| Compound | Symmetry | System | Method | Result |
|---|---|---|---|---|
| Ag2Al2TeSe3 | C2 | F on Te's site, in the growth that favours it most | r²SCAN+rVV10 with HSE06 band edges | midgap formation energy 1.97 eV |
| In2IrO6(101) slab | P42/mnm | InO termination above O, from the bulk band edges | r2SCAN meta-GGA | ionization energy 5.72 eV |